First-principles data

Compound, Symmetry, Method, Volume [Å³ per atom]
Ag3TeO4F, P-43m, optPBE-vdW, 16.5